Computed values

crystal & space group & functional & result \\
\hline
Ta$_{6}$CuPd$_{3}$ & Amm2, orthorhombic & DFT-r2SCAN & avg. distance from Cu to its 14 NNs 2.926 Å \\
Sc$_{8}$Ir$_{2}$Cu$_{3}$AuIn$_{2}$ & Pm, monoclinic & DFT-r2SCAN & avg. distance from Cu to its 14 NNs 3.082 Å; avg. distance from Au to its 14 NNs 3.115 Å \\
Nb$_{2}$Mo$_{8}$CuPtAl$_{4}$ & Cm, monoclinic & DFT-r2SCAN & avg. distance from Cu to its 14 NNs 2.874 Å; avg. distance from Pt to its 14 NNs 2.905 Å \\